HSE06 on r2SCAN geometries predicts that an O atom (bonded to 3 In and 1 Zn; 3.06 Å from the defect) at an O vacancy holding two H (charge 0; as two H on metals; the missing O was bonded to 1 In, 1 Ga and 2 Zn; nearest metals Ga at 1.6 Å, Zn at 1.9 Å, In at 2.5 Å, Zn at 2.7 Å and Zn at 3.4 Å) in amorphous In-Ga-Zn-O (In:Ga:Zn = 4:2:3) (remark: such values missed their lab check; a learned potential made the glass; the sign means little, as η is near 1) has a quadrupole coupling C_Q of ¹⁷O of -2.36 MHz. LAK on r2SCAN geometries gives an O atom (bonded to 1 In and 2 Ga; 2.83 Å from the defect) at an O vacancy (charge 0; the missing O was bonded to 2 In and 2 Ga; nearest metals Ga at 1.7 Å, Ga at 1.8 Å, In at 2.0 Å, In at 2.4 Å and In at 3.5 Å) in amorphous In-Ga-Zn-O (In:Ga:Zn = 3:2:1) (remark: such values missed their lab check; a learned potential made the glass; includes a lasting rearrangement of the glass) a quadrupole coupling C_Q of ¹⁷O of 4.31 MHz. PBEsol gives the band of the Si-N stretch of NH2 bonded to Hf and Si (one mode per cell) at the reacting site after the step N-H* + Hf(NEtMe)4 → N-Hf(NEtMe)3* + HNEtMe on β-Si3N4(0001) with 6.0 NH2/nm² and 6.0 NH/nm² (slab model with a cell area of 1.5 nm²) (remark: the product may have lower forms) a mean length of the stretching bonds of 1.764 Å. r2SCAN+rVV10 predicts that a loss peak (mostly the scissor of SH2 bonded to Zn) in the infrared difference spectrum (after less before, reacting groups only, field normal to the surface, 20 cm-1 line width) of the step S-H* + HfCl4 → S-HfCl3* + HCl on ZnS(110) (B3 structure) with a partially dissociated H2S layer (1:1 with surface Zn, one-third present as SH + H) (slab model with a cell area of 1.2 nm²) (remark: the product may have lower forms) has a harmonic wavenumber of 1161 cm-1. r2SCAN predicts that an O atom (bonded to 3 In; 2.61 Å from the defect) at an O vacancy with one H 2.3 Å away (charge -1; as H on metal; the missing O was bonded to 3 In and 1 Ga; the metals nearest to the vacant site are Ga at 1.8 Å, In at 2.1 Å, In at 2.3 Å, In at 2.7 Å and Zn at 3.0 Å) in amorphous In-Ga-Zn-O (In:Ga:Zn = 3:1:2) (remark: not checked against measurements; a learned potential made the glass; the structure isn't a minimum in HSE06; it may ionize in a larger cell; metals trap two of the electrons, and in HSE06 such forms are almost never as stable as charge +1; without the cell's charged background, about 0.2 eV higher per unit of positive charge; with the core hole its sign may differ) has an initial-state O 1s binding-energy shift (relative to its element's mean in the defect-free film) of -0.01 eV and an initial-state O 1s binding-energy shift (relative to the same atom without the defect) of 0.34 eV. HSE06 ΔSCF gives an O atom (bonded to 4 Hf at 2.11 to 2.53 Å; 4.5 Å from the defect's centre; 3.4 Å into the amorphous HfO2 from the other interface) at an O vacancy (charge +2; 4.1 Å into the amorphous HfO2 from the interface) in a stack of bilayer of a-HfO2 on top of a-Al2O3 (remark: atoms' shifts narrowly missed their lab check; one small model of the interface) a core-level O 1s binding-energy shift (relative to the mean line inside the amorphous HfO2 without the defect) of 0.02 eV. PBEsol gives polar orthorhombic Hf0.75Zr0.25O2 with Ge substituting for 3.12% of the cations (σ = 0, one Hf23Zr8GeO64 SQS supercell, coherent polarization reversal with polar/spacer layer exchange) (remark: the same calculation in r2SCAN+rVV10 missed its lab check; another path to the same state is lower; real films switch at far lower fields) an intrinsic coercive field from the path's steepest slope (forward) of 13.9 MV/cm and an intrinsic coercive field from the path's steepest slope (backward) of 14.1 MV/cm. DD-r2SCAN predicts that an Al self-interstitial in corundum (aluminum(III) oxide) (net magnetization 0 μB (q = +3), 1 μB (q = +2)) (remark: one charge is never the lowest (negative U); such values missed their lab check) has a relaxation energy (charge +3, from the geometry of charge +2) of 3.34 eV, a Huang Rhys factor (charge +3, from the geometry of charge +2) of 52, an effective phonon energy (charge +3, along the +3/+2 configuration coordinate) of 61 meV, an effective phonon energy (charge +2, along the +3/+2 configuration coordinate) of 58 meV and an emission width at 0 K (hole capture at charge +2) of 0.97 eV. HSE06 predicts that Bi on Si's site in alpha-quartz SiO2 (P3221) (charge 0, spin 1/2, about C1 symmetry, nucleus: O with 1 Si at 1.62 Å and 1 Bi at 2.11 Å, with the most spin) (remark: the sign means little, as η is near 1) has a quadrupole coupling eQVzz/h of ¹⁷O of -5.73 MHz and a field-gradient asymmetry η of 0.96. optB86b-vdW on r2SCAN geometries predicts that Ga diffusing by the vacancy mechanism in RuSi (ruthenium monosilicide) (Pm-3m, No. 221) (at a Ru lattice site with a paired Ru vacancy, rich limits bounded by the pure elements or by spontaneously forming vacancies, no competing compounds included) (remark: the same calculation in r2SCAN missed its lab check; may not be converged with the cell's size; diffusion in real samples may be far faster) has an activation energy of diffusion with equilibrium vacancies (Ru-rich) of 4.41 eV and an activation energy of diffusion with equilibrium vacancies (Si-rich) of 3.81 eV. ωB97X-D3(BJ) gives gaseous Mg(EtCp)F⁺ (doublet, cation of: (ethylcyclopentadienyl)fluoromagnesium) a shortest Mg-C distance (center to ligand) of 2.369 Å, a longest Mg-C distance (center to ligand) of 2.486 Å, a Mg-F distance of 1.732 Å and a EtCp-Mg-F angle of 166 degrees. optB88-vdW on rev-vdW-DF2 geometries predicts that an ordered monolayer of the thiol C10H5F17S (R-SH → RS* + H*, R = 1H,1H,2H,2H-perfluorodecyl, H* on a surface anion) on bare tetragonal SrTiO3(001), SrO-ended (coverage 3.3 molecules nm⁻², 1 per surface cell) (remark: this kind of calculation missed its lab check; such changes were mostly too negative) has a change in work function on coating (the step in the vacuum level, with no band bending) of 4.25 eV. G0W0@ωB97X-D3(BJ)//ωB97X-D3(BJ) gives gaseous AlMe2I (name: iododimethylaluminium) (remark: not checked against measurements) a binding energy of occupied level 2 (counted from the highest, with levels of like energy grouped) of 9.9 eV, a binding energy of occupied level 3 (counted from the highest, with levels of like energy grouped) of 10.7 eV, a binding energy of occupied level 4 (counted from the highest, with levels of like energy grouped) of 10.8 eV, a binding energy of occupied level 5 (counted from the highest, with levels of like energy grouped) of 13.6 eV, a binding energy of occupied level 6 (counted from the highest, with levels of like energy grouped) of 14.2 eV and a binding energy of occupied level 7 (counted from the highest, with levels of like energy grouped) of 14.4 eV. r2SCAN predicts that La on Zr's site next to Sr on Hf's site in HfZrO4 (Pc) (polar orthorhombic phase, Hf and Zr in alternate (001) planes, charge -1, atom: O with 1 O at 1.49 Å, 1 Hf at 2.10 Å, 1 Sr at 2.40 Å, 1 La at 2.53 Å and 1 Zr at 2.56 Å, 2.4 Å from the defect) has a Bader charge of O (ground state) of -0.76 e and a change in the Bader charge of O (from the perfect crystal) of 0.56 e. r2SCAN molecular dynamics gives the recoil ejection of Cl from the surface of initially clean Al(111) with 14.5 Cl atoms added per nm² (kick along the outward normal to the Cl atom, which has 1 Cl-Al bond to the surface and is outermost, 0.83 nm² cell at 0 K, one trajectory after a recoil of 4.307 eV, the departing fragment being the kicked atoms with any ligands that hung on them, less any that have broken away) a force pulling the departing fragment back (at 10.69 fs) of 2.38 eV/Å, a force pulling the departing fragment back (at 23.99 fs) of 2.78 eV/Å, a force pulling the departing fragment back (at 41.52 fs) of 2.95 eV/Å, a force pulling the departing fragment back (at 165.02 fs) of -0.73 eV/Å, a force pulling the departing fragment back (at 212.95 fs) of -4.65 eV/Å and a force pulling the departing fragment back (at 229.14 fs) of 1.21 eV/Å. PBEsol ΔSCF on HSE06 geometries predicts that an O atom (bonded to 2 Si at 1.61 Å with an angle of 134°; 2.6 Å from the defect's centre; 1.3 Å into the amorphous SiO2 from the Si/SiO2 interface at the channel's upper face) at interstitial O (charge 0; 0.8 Å into the Si from the Si/SiO2 interface at the channel's upper face) in a stack of HfO2/SiO2 on Si(001) (remark: atoms' shifts narrowly missed their lab check; one small model of the interface) has a core-level O 1s binding-energy shift (relative to the mean line inside the amorphous SiO2 on the channel's upper face without the defect) of -0.34 eV, an initial-state part of the O 1s shift (relative to the mean line inside the amorphous SiO2 on the channel's upper face without the defect) of -0.16 eV and a final-state (screening) part of the O 1s shift (relative to the mean line inside the amorphous SiO2 on the channel's upper face without the defect) of -0.18 eV. r2SCAN+rVV10 gives the reaction Si-Si + H2S → Si-SH + H-Si of one molecule with one Si-Si bond in hydrogenated amorphous silicon (a-Si:H) containing 10% hydrogen (H12Si108 supercell) (at one 2.39 Å bond picked for a low transition state, with the attacked Si bonded to 4 Si, and the leaving Si to 4 Si at angles of 94°, 120° and 124° to the bond, with the molecule beside it, before it reacts) (remark: a learned potential made the glass) a distance from the attacked Si to the leaving Si of 2.38 Å, a distance from the attacked Si to the molecule's S of 2.89 Å, a distance from the molecule's S to the transferred H of 1.36 Å and a distance from the leaving Si to the transferred H of 3.06 Å. r2SCAN ΔSCF on r2SCAN+rVV10 geometries predicts that a Cu atom (in C5H7CuO2; bonded to 2 O, and to 2 Si of the surface) of the adsorbed product of the step Si-H* + Cu(acac)2 → Si-Cu(acac)* + Hacac on hydrogen-passivated Si(100)-2×1 surface with a single H on every dimer atom (adsorbed at an areal density of 0.85/nm²) (remark: its lab check passed, but had no case like this; its calibration, in a metal, may not carry over; the product may have lower forms; less sure for a transition metal in a compound) has a core-level Cu 2p3/2 binding energy (from the vacuum level of the adsorbate-free surface, calibrated to one measured line) of 937.45 eV. r2SCAN+rVV10//rev-vdW-DF2 gives the reaction Al(acac)I* → AlI* + acac* on Al/Cu-terminated θ-CuAl2(101) (acac: acetylacetonate) (remark: this method puts whole depositions too far uphill) a reaction energy (each species adsorbed separately) of 0.71 eV. RPBE//rev-vdW-DF2 gives the reaction CH2CHCH2* → CH2CHCH* + H* on Al/Rh-terminated RhAl(110) precovered with 5.9 AlCl per nm² (1.01 nm² cell) (remark: an adsorbed state may be short-lived; a lower path, on which other bonds change too, may exist; only an estimate, as no saddle converged) an activation barrier from the adsorbed reactant of 1.46 eV and a reverse activation barrier from the separately adsorbed products of 0.17 eV. DD-PBE0 predicts that interstitial O in loosely packed, low-density amorphous InGaZnO4 (5.53 g/cm³) (site hosting a peroxo group at defect charge 0, one O having Zn and In neighbors at 1.96 and 2.13 Å respectively, its partner three In at 2.18, 2.24 and 2.33 Å) (remark: a learned potential made the glass; not checked against measurements, and a related check on crystals missed; a single hole may be bound too weakly; one site in one model; includes a lasting rearrangement of the glass) has a transition level below conduction band (0/-1) of 0.92 eV and a transition level above valence band (0/-1) of 2.76 eV. ωB97X-D3(BJ) predicts that the transition state of the gas-phase protolysis TiCp(OH)2Cl + H2O → TiCp(OH)3 + HCl (singlet path) has a Ti-Cl distance (breaking bond) of 3.19 Å, a Ti-Cl Mayer bond order (breaking bond) of 0.28, a H-O distance (breaking bond) of 1.05 Å, a H-O Mayer bond order (breaking bond) of 0.70, a Ti-O distance (forming bond) of 2.06 Å and a Ti-O Mayer bond order (forming bond) of 0.59. HSE06 ΔSCF on r2SCAN+rVV10 geometries predicts that an O atom (bonded to C, and to 4 Mg of the surface) of intact adsorbed Mo(CO)6 on bare MgO(100) (coverage 0.71 per nm²) (remark: its lab check passed, but had no case like this; a bond of the surface opens) has a core-level O 1s binding energy (from the vacuum level of the adsorbate-free surface, calibrated to one measured line) of 535.97 eV and a core-level O 1s binding-energy shift (relative to the substrate's own line) of 2.28 eV. RPBE on r2SCAN geometries gives Ta diffusing by the vacancy mechanism in RuAl (ruthenium monoaluminide) (Pm-3m, No. 221) (starting from an Ta_Ru–V_Ru pair, whose minimum-energy arrangement puts Ta on the Al sublattice) (remark: not checked against measurements; an upper bound; activation energies built on it missed their lab check) a migration barrier (in all three dimensions) of 2.58 eV and a top of the highest hop in which the guest moves (above the lowest guest-vacancy pair) of 2.03 eV. PBEsol predicts that the band of the Y-O stretch of O bonded to Mo and Y (mixed with the Mo-Cl stretch of Cl bonded to Mo; one mode per cell) at the reacting site after the step O-H* + MoO2Cl2 → O-MoO2Cl* + HCl on hydroxylated bixbyite Y2O3(111) slab carrying 3.1 bridge-bonded OH per nm² (slab model with a cell area of 1.9 nm²) (remark: such values missed their lab check in r2SCAN+rVV10; the product may have lower forms) has a harmonic wavenumber of 333 cm-1. LAK on r2SCAN+rVV10 geometries predicts that 2H-WSe2 (P63/mmc) with Ge on 2.08% of the Se sites (6.7×10²⁰ cm⁻³) (bulk layered crystal, periodic array of neutral dopants, at the undoped r2SCAN+rVV10 lattice, no spin-orbit coupling) (remark: not checked against measurements; one dopant per cell can't show mixed charge states) has a number of free carriers per dopant in the host's bands of 0.00. harmonic transition-state theory on RPBE//rev-vdW-DF2 predicts that the reaction HCOOH* + Br* → HCOO* + HBr* on Mo(111) (remark: the path's real top is probably higher; only an estimate, as no saddle converged) has a log10 of the forward rate constant in s⁻¹ (200 °C, per site at unit coverages) of -1.0, a log10 of the forward rate constant in s⁻¹ (300 °C, per site at unit coverages) of 1.6, a log10 of the forward rate constant in s⁻¹ (400 °C, per site at unit coverages) of 3.4 and a log10 of the backward rate constant in s⁻¹ (300 °C, per site at unit coverages) of 11.6. rev-vdW-DF2//r2SCAN+rVV10 predicts that the etch step (*Ge)2(*GeH)SiF + HF(g) + H2O(g) → (*Ge)(*GeH)SiF2 + *GeH + H2O(g) (HF breaking the Si-Ge back bond, with H2O as the proton's relay) on Si0.5Ge0.5(100)-(2×1), with one H on each dimer atom (at the Si that starts bonded to F at 1.61, Ge at 2.38, Ge at 2.39 and Ge at 2.45 Å, whose 2.39 Å bond breaks, 1.22 nm² cell) (remark: r2SCAN+rVV10 missed its lab check on barriers; a higher saddle may lie on the way; one random arrangement of the alloy; the saddle covers only a later part of the step; the saddle covers only part of the step) has a reverse barrier (from the adsorbed products) of 1.14 eV. r2SCAN+rVV10 predicts that the band of the symmetric N-H stretch of weakly hydrogen-bonded NH2 bonded to Hf (one mode per cell) at the reacting site before the step N-H* + N-Hf(NH2)3* → (N)2Hf(NH2)2* + NH3 (earlier: HfCl4 binds at N-H and loses Cl as HCl, then NH3 replaces the grafted group's Cl with NH2, releasing HCl (three times)) on AlN(10-10), with one NH2 on each top Al and one H on each top N (0.9 nm² cell) (remark: not checked against measurements) has an infrared intensity (per cell, field normal to the surface) of 0.3 km/mol. HSE06 gives substitutional Ge neighboring substitutional O in diamond (carbon) (charge +1, spin 1/2, about Cs symmetry, nucleus: C with 4 C at 1.53 to 1.54 Å, 3.7 Å from the atom with the most spin, mean of 2 alike) a principal ¹³C hyperfine value (smallest in size) of 9.80 MHz, a principal ¹³C hyperfine value (middle in size) of 9.97 MHz, a principal ¹³C hyperfine value (largest in size) of 14.5 MHz and a core-polarization part of the isotropic ¹³C hyperfine coupling of -1.02 MHz. r2SCAN gives F at the coincidence interface of Cu(001) with TiN(001) (one solute atom per 0.83 nm², matched at 13:9 surface cells, rotated by 33.7°, TiN strained by 1.5% and 1.5%) (remark: this method missed its lab check; an idealized interface, with no sites tried inside the TiN) a Rice-Wang change in the work of separation per solute atom (negative if embrittling) (solute on the Cu fracture surface) of -1.02 eV and a change in the work of separation per area (solute on the Cu fracture surface) of -0.20 J/m². HSE06 on r2SCAN geometries predicts that an O atom (bonded to 1 In, 1 Ga and 1 Zn; 3.84 Å from the defect) at interstitial H (charge -1; as H on metal; nearest metals Zn at 1.6 Å, Zn at 1.8 Å, Zn at 2.7 Å, Zn at 3.0 Å and Ga at 3.1 Å) in amorphous In-Ga-Zn-O (In:Ga:Zn = 1:1:4) (remark: such values missed their lab check; a learned potential made the glass; usually not the lowest form at this charge) has a quadrupole coupling C_Q of ¹⁷O of 4.22 MHz.